Crystal & System & Functional & Remark & IS energy vs. isolated DB⁰ + H2(g) + h⁺ at the Si VBM [eV] \\
\hline
Si dangling bond with three Si back-bonds in the near-interface region of Si(001) covered by SiO2, model 3 & 0.8 Å into the Si from interface 2, total charge +1, reaction: Si-H + H on an anion → bare Si + H2 & hybrid DFT (HSE06) & one path at one site in one model; the H2 is bound to the site; the reactants have a lower arrangement; this method missed its lab check & 0.08 \\
Si dangling-bond defect of the N_2O≡Si type near the interface of Si2N2O on Si(001) & 3.4 Å into the amorphous Si2N2O from interface 2, total charge +1, reaction: Si-H + H on an anion → bare Si + H2 & HISS & one path at one site in one model; the bonds that change differ from those named; the reactants have a lower arrangement; not checked against measurements & -1.01 \\
Si DB with Si_2O backbonding near the HfSiO4/Si(001) interface & 0.6 Å into the Si from interface 2, the lower (001) face of Si against HfSiO4, total charge +1, reaction: Si-H + H on an anion → bare Si + H2 & hybrid DFT (HSE06) & one path at one site in one model; the reactants have a lower arrangement; this method missed its lab check & -0.93 \\